Computed values

Task: estimate the HSE06 result for VPd2Cu (P4/mmm).
Answer: density of states N(E) averaged over approximately E_F ± 0.2 eV 0.521 states/eV per atom and Fermi-surface average of v_F 6.320 10⁵ m/s

Q: What does r2SCAN give for TlHPbF6 (P1) (remark: doubtful: it includes the strain energy of another functional's geometry)?
A: The formation energy is -1.99 eV/atom.

Q: What does LDA give for ordered HgSe0.4Te0.6 (R3m) (remark: without LO-TO splitting)?
A: The highest optical phonon frequency at Γ is 173 cm-1.

Task: estimate the LDA result for Mg4CuGa (I422) (+3% biaxial strain in the (100) plane, other dimensions held).
Answer: computed energy gap 0.00 eV

Q: What does PET-OMat-S (machine-learned potential) give for MgZnGe2As4 (Pc)?
A: The average volume per atom is 24.6 Å^3/atom.

Q: What does PBEsol give for TaAuZn4 (P6/mmm)?
A: The lowest zone-center optical phonon frequency (negative if imaginary) is 60.96 cm-1, the ρ_ab (phonon-limited, 300 K) is 31.37 μΩ-cm, the phonon-induced electrical resistivity in the c direction at 300 K is 17.04 μΩ-cm, the electron-phonon interaction constant lambda is 0.462 and the mean free path l_e of conduction electrons at 300 K is 5.628 nm.

Q: What does PBEsol+SOC give for Rh2MnAl (P4/mmm)?
A: The net magnetic moment μ is 1.01 μB per atom.

Q: What does PET-MAD-S 1.6 (machine-learned potential) give for Mg2Ag6B (Fm-3m)?
A: The formation energy is 0.12 eV/atom.

Q: What does HSE06 give for ZrAgGa2 (P4/mmm)?
A: The density of states N(E) averaged over approximately E_F ± 0.2 eV is 0.276 states/eV per atom, the Fermi-surface average of v_F is 7.916 10⁵ m/s, the VRH shear modulus G is 57.66 GPa, the VRH Young's modulus is 147.2 GPa, the elastic stiffness c11 is 167.8 GPa and the elastic stiffness c12 is 85.18 GPa.

Q: What does PBEsol give for MgCdHgS3 (P-4m2) (remark: without LO-TO splitting)?
A: The highest optical phonon frequency at Γ is 370 cm-1.

Task: estimate the r2SCAN+D3(BJ) result for NaAcTe2 (R-3m).
Answer: average ε_∞ 5.933, polarization-averaged long-wavelength refractive index 2.436 and birefringence (n_e − n_o) -0.195

Task: estimate the HSE06 result for KNaS (P6_3/mmc).
Answer: calculated density 2.010 g cm⁻³, nearest-neighbor distance averaged over all atoms 2.942 Å, lattice parameter along the a axis 4.708 Å, c-axis length 8.102 Å and avg. NN distance at the Na site (3 neighbors) 2.718 Å

Q: What does vdW-DF-C09 give for Pd5CdAs (P4/mmm) (on the lattice of Pd5InAs)?
A: The density of states N(E) averaged over approximately E_F ± 0.2 eV is 0.336 states/eV per atom.

Q: What does HSE06 give for Ti2W4CN5 (P3m1)?
A: The average volume per atom is 9.9 Å^3/atom.

Task: estimate the HSE06 result for ScAg4Al (F-43m).
Answer: polycrystalline P-wave velocity 4.447 km s⁻¹, v_t (polycrystal) 2.331 km s⁻¹ and Debye characteristic temperature from elastic data 291.9 K

Task: estimate the PET-OMAD-S (machine-learned potential) result for MgZn2O3 (P3m1).
Answer: average volume per atom 11.8 Å^3/atom

Q: What does r2SCAN+SOC give for 21R-carborundum?
A: The computed energy gap is 2.21 eV.
In the lab, SiC (R3m) shows a band gap of 2.86 eV (21R, 4.2 K, indirect, exciton gap (exciton binding energy not added)).

Q: What does PBEsol give for Ba2AuN (R3m)?
A: The formation energy is -0.55 eV/atom.

Q: What does HSE06 give for orthorhombic germanium(II) sulfide (Pnma) (+1.6% uniaxial strain along [001], other dimensions held)?
A: The computed energy gap is 1.73 eV.
In experiments on unstrained GeS (Pnma), the band gap is 1.6 eV.

Q: What does r2SCAN+rVV10 give for ZnBi2F8 (C2/m)?
A: The formation energy is -2.62 eV/atom.

Task: estimate the r2SCAN+rVV10 result for NbTiGe (P-62m) (remark: doubtful: the average over energy may be far from the value at the Fermi level itself, and can even change the other way).
Answer: density of states N(E) averaged over approximately E_F ± 0.2 eV 0.676 states/eV per atom

Q: What does r2SCAN give for YScO4 (Cm) (-1% biaxial strain in the (010) plane)?
A: The lattice parameter along the a axis is 6.620 Å, the b is 3.600 Å, the c-axis length is 5.885 Å, the calculated density is 4.711 g cm⁻³, the nearest-neighbor distance averaged over all atoms is 1.911 Å and the min. Y–1NN distance is 2.201 Å.

Task: estimate the PET-OMat-S+D3(BJ) (machine-learned potential) result for WMo2S4Te2 (Cm) (+1% uniaxial strain along [010]).
Answer: lowest zone-center optical phonon frequency (negative if imaginary) 87.87 cm-1

Task: estimate the PBEsol result for Ti2TaCd (Fm-3m).
Answer: lowest zone-center optical phonon frequency (negative if imaginary) 143.3 cm-1 and mean free path l_e of conduction electrons at 300 K 2.546 nm